Simulation summary

Task: estimate the PET-OMat-S (machine-learned potential) result for Si<sub>Sb</sub> in Al<sub>3</sub>PAsSb in P3m1 (1 in every 4, with +2.4% equibiaxial strain parallel to (0001) in the ordered crystal's frame).
Answer: energy of substitution 0.82 eV

Q: What does PET-OMat-S (machine-learned potential) give for Co substituting for Ni (next to 6 Ir, 2 Ni and 4 Zr) in Zr2Ir3Ni3 in Pmmm (1 in 12)?
A: The energy of substitution is 0.38 eV.

Task: estimate the DFT-HSE06 result for Hf<sub>Zr</sub> in Zr<sub>2</sub>Ti<sub>3</sub>VC<sub>6</sub> in P4/mmm (1 out of 8).
Answer: energy of substitution -0.23 eV

Task: estimate the BEEF-vdW result for Ga<sub>Ge</sub> in LaTaGe in P4/nmm (1 out of 8) (remark: doubtful: it includes the strain energy of another functional's geometry).
Answer: energy of substitution 0.81 eV

Q: What does DFT-PBEsol give for Se<sub>N</sub> in CN in Pnnm (1 out of 32)?
A: The energy of substitution is 8.88 eV.

Task: estimate the DFT-r2SCAN result for Ni<sub>Sc</sub> (site 1 of 2) in Y<sub>3</sub>ScO<sub>6</sub> in R-3 (1 out of 4) (remark: doubtful).
Answer: energy of substitution 7.91 eV

Q: What does DFT-PBEsol give for Zn<sub>V</sub> in zircon-type scandium vanadate (1 out of 6)?
A: The energy of substitution is 10.31 eV.

Q: What does optPBE-vdW give for Mg<sub>Ag</sub> (site 1 of 2) in Ag<sub>3</sub>BiSe<sub>4</sub> in I-42m (1 out of 12) (remark: doubtful: it includes the strain energy of another functional's geometry)?
A: The energy of substitution is -2.50 eV.

Q: What does DFT-HSE06 give for Zr<sub>Ta</sub> in TaW<sub>7</sub> in P4/mmm (1 out of 4)?
A: The energy of substitution is 0.88 eV.

Task: estimate the SevenNet-0+D3(BJ) (machine-learned potential) result for S<sub>O</sub> (4-fold site) in orthorhombic lanthanum scandate in Pnma (1 out of 24).
Answer: energy of substitution 3.46 eV

Q: What does DFT-HSE06 give for Ag<sub>Cu</sub> in Rh<sub>3</sub>Cu in I4/mmm (1 out of 8)?
A: The energy of substitution is 1.03 eV.

Q: What does r²SCAN+SOC give for Zr<sub>Hf</sub> (13-fold site) in Hf<sub>3</sub>Pd<sub>4</sub>Ge<sub>2</sub>Si<sub>2</sub> in C2/m (1 out of 9) (remark: doubtful: it includes the strain energy of another functional's geometry)?
A: The energy of substitution is -0.30 eV.

Task: estimate the DFT-r2SCAN result for Cl<sub>O</sub> in Cs<sub>3</sub>TeO<sub>3</sub>F<sub>3</sub> in R3 (1 out of 9).
Answer: energy of substitution 0.83 eV

Task: estimate the DFT-HSE06 result for Cr<sub>Mo</sub> (next to 12 Al) in TiMo<sub>2</sub>Al<sub>8</sub> in Cm (1 out of 10) (remark: doubtful: it includes the strain energy of another functional's geometry).
Answer: energy of substitution 1.99 eV

Q: What does SG4 give for As<sub>Si</sub> (3-fold site) in Hf<sub>3</sub>Cu<sub>4</sub>Si<sub>4</sub> in C2/m (1 out of 12) (remark: doubtful: it includes the strain energy of another functional's geometry)?
A: The energy of substitution is 0.53 eV.

Q: What does DFT-PBEsol give for W substituting for Mo in beta-HfMo2O8 in C2/c (1 in 8) (remark: doubtful: the cell isn't fully relaxed)?
A: The energy of substitution is -0.68 eV.